Computed values

r²SCAN run on Th2Ni3S2 (#63) finished: volume = 19 A^3/atom
r²SCAN run on BaMg3Se4 (#164) finished: weight loss as selenium in the first decomposition step = 37.5 %
r²SCAN run on Ca3Cu7Al2 (#166) finished: heat of formation = -0.2 eV/atom
HSE06 run on MgBeO2 (#36) finished: calculated E_g^dir = 6.78 eV, mass per unit volume = 3.20 g cm⁻³, signed distance to the hull of all other phases (positive above) = 123 meV/atom
r2SCAN+U run on CuFeBr4 (#112) finished: maximum local magnetic moment = 3.84 μ_B, saturation magnetisation μ_0M_s = 0.00 T, E(lowest non-FM order) − E(FM) = -8 meV per magnetic atom
r2SCAN+rVV10 run on TaF3 (#194), non-spin-polarized finished: mass per unit volume = 6.71 g cm⁻³, cohesion energy = 5.08 eV/atom, electronic density of states at the Fermi level N(E_F) = 2.097 per eV per atom
PBEsol with the coupling to phonons run on RbZn2Sb2 (#139) finished: electronic specific heat coefficient γ = 3.45 mJ/(mol K²)
r²SCAN run on Cu2FeCrS4 (#1) finished: volume = 17 A^3/atom
r2SCAN+rVV10 run on NH4CuCl3 (#16) finished: volume = 14 A^3/atom
HSE06 run on RbBiO2 (#15) finished: calculated bandgap = 3.0 eV
r²SCAN run on KTaTe3 (#194) finished: heat of formation = -0.7 eV/atom
r2SCAN+rVV10 run on CsLiWO4 (#216) finished: modulus of rigidity (G) = 14.5 GPa, E = 38.7 GPa
r2SCAN+rVV10 run on KNa2BiF6 (Pmn21) finished: heat of formation = -2.9 eV/atom
r²SCAN run on Cs3CoS3 (#12) finished: volume = 35 A^3/atom
r²SCAN run on KIr4ZnGaAs2 (#123) finished: net spin moment = 0.0 Bohr magnetons per atom
r²SCAN run on KTl (#155) finished: heat of formation = -0.1 eV/atom [experimental value: KTl (Cmce): formation enthalpy = -13.5 kcal/mol (298 K)]
HSE06 run on La2Pt2O5 (#84) finished: calculated E_g^dir = 3.39 eV
PBE run on costibite CoSbS finished: mass per unit volume = 6.83 g cm⁻³, signed distance to the hull of all other phases (positive above) = 12 meV/atom, cohesion energy = 3.94 eV/atom, electronic density of states at the Fermi level N(E_F) = 0.154 per eV per atom [experimental value: density = 6.89 g/cm³ (costibite, calculated from X-ray cell)]
r²SCAN run on Ba2Ni3N2 (Cmce) finished: volume = 19 A^3/atom
r²SCAN run on NaLiSb2O4 (#7) finished: mass per unit volume = 4.03 g cm⁻³, cohesion energy = 4.03 eV/atom
PBE run on MgAlCr2O6 (#146) finished: heat of formation = -2.3 eV/atom
r2SCAN+rVV10 run on KTlPbO2 (#12) finished: volume = 20 A^3/atom
r²SCAN run on SrAlO(BO3) (#62) finished: net spin moment = 0.0 Bohr magnetons per atom
PBE run on CsNbF6 (#166) finished: net spin moment = 0.0 Bohr magnetons per atom